| crystal | space group | case | method | remark | result |
|---|---|---|---|---|---|
| (0 0 1)-oriented In₂ZrCl₆ surface | C2/m, No. 12 | 11.5 Å thin film | DFT-HSE06 | - | E_vac − E_VBM 7.2 eV |
| Al2Sn2Si2O11 | P-1 | - | rev-vdW-DF2 | - | theoretical Eg 1.7 eV |
| Y₃Au₂Al₃ | P6̄2m, No. 189 | Pt incorporated on the Au sublattice, x_Pt = 25% | DFT (LDA) | - | electronic density of states near the Fermi level (within about 0.4 eV) 0.682 states/eV per atom |
| Mg₂Ni₃In | P6₃/mmc, No. 194 | neutral Mg-on-In antisite defect, relative to the pure elements, supercell of 36 atoms | PET-OMat-S (machine-learned potential) | - | defect formation energy 0.2 eV |
| Rb₂PdH₆ | Fm3̄m, No. 225 | neutral Rb self-interstitial, 36 atoms per supercell | DFT-PBEsol | - | theoretical largest spacing between adjacent energy levels near the Fermi level 3.126 eV; theoretical ε(lowest unoccupied) − ε(highest occupied) 0.000 eV |
| (0 1 0)-oriented PtPdTeSe₃ surface | Pc, No. 7 | 6.0 Å thin film | rev-vdW-DF2 | - | workfunction 4.6 eV |
| (101̄0)-oriented Zn₆S₅Se surface | P31m, No. 157 | 17.2 Å thin film | DFT-r2SCAN | - | surface energy σ 0.5 J/m^2 |
| SrSnS2 | Pmn21 | (100) surface, 4.1 Å film | DFT-r2SCAN | - | electron affinity (EA) 2.4 eV |
| Ga12Al2CN13 | C2 | - | r²SCAN-L | doubtful: the moment doesn't fit the electron count, so bands are partly filled on this k-mesh | largest atomic spin magnetic moment 0.224 Bohr magnetons |
| BaBi₂O₆ | P3̄1m, No. 162 | - | r²SCAN+rVV10 | - | me* 0.45 m_e |
| (0 0 1)-oriented WNiSi surface | Pnma, No. 62 | 10.4 Å thin film | DFT-r2SCAN | - | workfunction 4.6 eV |
| lacunar spinel V4GaSe8 | F-43m | (001) surface, 10.0 Å film | DFT-r2SCAN | doubtful: the cells may differ in a second way, such as a distortion that only some of them made, so their differences needn't come from the stated change | E_vac − E_VBM 5.6 eV |